Calculated properties

- MgAl$_{2}$SiP$_{4}$ (space group Pmn2$_{1}$, No. 31): HSE volume 20.7 Å³ per atom
- ErLi<sub>2</sub>NaO<sub>3</sub> (space group P2<sub>1</sub>/c, No. 14): r²SCAN volume 10.8 Å³ per atom
- Li$_{3}$Ba$_{2}$NbP$_{4}$ (space group P$\bar{3}$m1, No. 164): HSE volume 24.2 Å³ per atom
- SmRhS3 (space group Pnma): r²SCAN volume 18.6 Å³ per atom
- K2CdSnTeSeS2 (space group P1): r²SCANh volume 29.2 Å³ per atom
- Ba$_{4}$PbBi$_{3}$O$_{12}$ (space group R$\bar{3}$, No. 148): r²SCAN+rVV10 volume 16.2 Å³ per atom
- Ba2RuO5 (space group I4mm): r²SCAN volume 17.4 Å³ per atom
- Cs$_{3}$MoO$_{4}$ (space group P2$_{1}$/m, No. 11): r²SCAN+U volume 24.7 Å³ per atom
- RbNbS$_{2}$ (space group P$\bar{6}$m2, No. 187): r²SCAN+rVV10 volume 20.8 Å³ per atom
- beta-Ca$_{3}$N$_{2}$: r²SCAN volume 18.1 Å³ per atom
- Sc$_{4}$TiNb$_{4}$N$_{2}$ (space group I4/mmm, No. 139): r²SCAN volume 16.5 Å³ per atom
- Tl$_{4}$PbTeBr$_{8}$ (space group I$\bar{4}$, No. 82): r²SCAN+rVV10 volume 31.8 Å³ per atom
- Ti$_{6}$Ru$_{6}$AsP$_{5}$ (space group P$\bar{6}$2m, No. 189): r²SCAN volume 13.9 Å³ per atom
- Li$_{2}$AgTaTe$_{4}$ (space group P$\bar{4}$2m, No. 111): r²SCAN volume 31.8 Å³ per atom
- HfRhBi (space group Pnma, No. 62): r²SCAN+rVV10 volume 20.8 Å³ per atom
- Mn$_{3}$CoPd$_{2}$ (space group P$\bar{3}$m1, No. 164): r²SCAN volume 14.0 Å³ per atom
- ScZrNb$_{4}$Cu$_{3}$ (space group P4/nmm, No. 129): r²SCAN volume 17.0 Å³ per atom
- Zn$_{2}$W$_{3}$O$_{8}$ (space group P2$_{1}$3, No. 198): r²SCAN+U volume 11.6 Å³ per atom
- ZrCo$_{2}$H$_{4}$ (space group Fd$\bar{3}$m, No. 227): r²SCAN volume 7.6 Å³ per atom
- Cs$_{4}$OF$_{2}$ (space group Cmmm, No. 65): r²SCAN+rVV10 volume 29.6 Å³ per atom
- Sr$_{3}$Ca$_{6}$Sn$_{2}$GeS$_{12}$ (space group P3m1, No. 156): r²SCAN+rVV10 volume 24.3 Å³ per atom
- ZnAl$_{3}$GeN$_{5}$ (space group Cm, No. 8): r²SCAN volume 10.8 Å³ per atom
- Nb2Ni3RhZn2 (space group Pn-3m): r²SCAN volume 13.5 Å³ per atom
- SrAg2SiSe4 (space group I-42m): r²SCAN volume 25.1 Å³ per atom